(2×2)-O_hcp/Ru(0001) at θ_O = 0.25, surface Ru atom (bonded to H and 9 Ru; 1.2 Å below the adsorbate-free surface's top heavy atom; one of 3 alike) beside intact adsorbed AlEt3, surface coverage 0.99 nm⁻² | r²SCAN+rVV10 | length of the Ru–H bond 1.97 Å | shortest Ru–Ru bond 2.57 Å | Ru-Ru bond length (max) 2.71 Å
bare, unpassivated (110) RuAl, surface Ru atom (bonded to H, 6 Al and 4 Ru; level with the adsorbate-free surface's top heavy atom; one of 2 alike) beside intact adsorbed ZrCp(NMe2)3, surface coverage 1.00 nm⁻² | r²SCAN+rVV10 | length of the Ru–H bond 1.97 Å | distance from Ru to its nearest bonded Al neighbour 2.51 Å | longest Ru-Al bond distance 2.67 Å | shortest Ru–Ru bond 2.95 Å | Ru-Ru bond length (max) 3.01 Å